{"formula": "TiTaAl₆", "sg": "#65", "case": "biaxial ε_∥ = +3%, (001) plane", "xc": "EAM (force field)", "volume [Å³/atom]": 17}
{"formula": "Hf₃Ti₅Si₈", "sg": "#6", "case": "biaxial ε_∥ = +0.5%, (001) plane", "xc": "PET-MAD-S 1.6 (machine-learned potential)", "volume [Å³/atom]": 16}
{"formula": "Ti2Pt2GeSi", "sg": "P-4m2", "case": "+1.5% biaxial strain in the (001) plane", "xc": "PET-OMat-S (machine-learned potential)", "volume [Å³/atom]": 18}
{"formula": "AgMnSi2O6", "sg": "C2/c", "xc": "PBE+U", "energy of formation [eV/atom]": -2.4}